IrMn2 in Cmcm, #63 by r²SCAN → magnetisation with non-collinear order allowed 0.00 T, energy of the FM state above the lowest magnetic order (collinear or noncollinear) 343 meV per magnetic atom